Calculated properties

According to HSE06, the Cᵢ-In_Si associate in silicon (charge 0, spin 1/2, about Cs symmetry, nucleus: Si with 4 Si at 2.33 to 2.36 Å, 3.41 Å from the atom with the most spin, mean of 2 alike) (remark: sensitive to the k-mesh; the isotropic part lacks core polarization) has an isotropic part of the ²⁹Si hyperfine tensor of -26.5 MHz and a b(²⁹Si) (A∥ = a + 2b) of -5.34 MHz.